Calculated properties

When S substituting for O in bixbyite In2O3 [Ia-3, #206] (charge +3, spin 1/2, about C1 symmetry, nucleus: In with 4 O at 2.04 to 2.11 Å and 1 S at 2.51 Å, 2.51 Å from the atom with the most spin) is calculated with PBEsol on HSE06 geometries (remark: this charge is never the stable one), the e²Qq/h of ¹¹⁵In is 466 MHz and the atomic spin population (Voronoi partitioning) is 0.022 electrons. We ran r2SCAN on HSE06 geometries on interstitial N in InGaZnO4 [P2/m] (Ga and Zn ordered in rows, charge +2, spin 1/2, about Cs symmetry, nucleus: In with 6 O at 2.09 to 2.43 Å and 1 N at 2.20 Å, 2.2 Å from the atom with the most spin) and found that its e²Qq/h of ¹¹⁵In is -146 MHz and its atomic spin population (Voronoi partitioning) is -0.004 electrons.